Simulation summary

rubidium tin fluoride (Rb2SnF6) (P-3m1), (10-10) surface plane, 21.4 Å thick
functional: DFT-PBEsol
electron affinity: 2.28 eV

YScTa2O8 (P2)
functional: DFT-PBEsol
theoretical band gap: 4.17 eV

intermetallic TaWMo3 (Cm), (010) surface plane, 4.5 Å thick
functional: PET-OMat-S (machine-learned potential)
specific surface energy: 2.74 J m-2

rutile CrO2 (P42/mnm), (100) surface plane, 4.4 Å thick
functional: DFT-PBEsol
density of states within about 0.2 eV of the Fermi energy: 0.347 states/eV per atom
spin polarization ratio near the Fermi energy: 100 %
maximum atom-resolved spin moment: 2.032 μ_B

theta-Al2O3, (100) surface plane, 11.6 Å thick
functional: DFT-r2SCAN
avg. NN distance r_NN: 1.783 Å
extent of the slab's atomic coordinates along the surface normal: 9.603 Å
shortest nearest-neighbor distance: 1.747 Å

tantalum hafnium carbide (Ta2HfC3) (I4/mmm)
functional: DFT-PBE
volume: 11.6 Å^3/atom

tantalum niobium tungsten carbide (Ta8NbWC10) (P2/m)
functional: DFT-r2SCAN
mean Nb–neighbor distance (6 nearest neighbors): 2.234 Å
mean W–neighbor distance (6 nearest neighbors): 2.214 Å

magnesium nickel platinum boride (Mg3Ni18Pt2B6) (Cm), long dopant–dopant distance
functional: DFT-r2SCAN
energy of the pair relative to the two isolated defects: 0.070 eV

B3 MgO
functional: DFT-PBEsol
incompressibility: 120 GPa
observed: MgO (periclase, Fm-3m): bulk modulus = 162.8 GPa (298 K, adiabatic, Voigt-Reuss-Hill average)

magnesium cadmium zinc telluride (MgCd2ZnTe4) (I-4)
functional: r2SCAN+D3(BJ)
static ε_r: 9.5

m-HfO2, (001) surface plane, 10.3 Å thick
functional: HSE06@PBE
ionization potential (IP): 8.31 eV

intermetallic TiNiCu (I4mm), (110) surface plane, 6.5 Å thick
functional: DFT-PBE
density of states within about 0.2 eV of the Fermi energy: 0.701 states/eV per atom